Calculations on a defect pair of gallium on a lattice site and nickel at an interstitial site in diamond cubic silicon (charge 0, spin 1/2, about Cs symmetry, nucleus: Si with 1 Ni at 2.31 Å and 4 Si at 2.35 to 2.46 Å, 2.31 Å from the atom with the most spin) with PBEsol on HSE06 geometries (remark: the isotropic part lacks core polarization) yield an isotropic hyperfine interaction with the ²⁹Si nucleus of -6.15 MHz and an axial component b of the ²⁹Si hyperfine tensor (A∥ = a + 2b) of -7.34 MHz.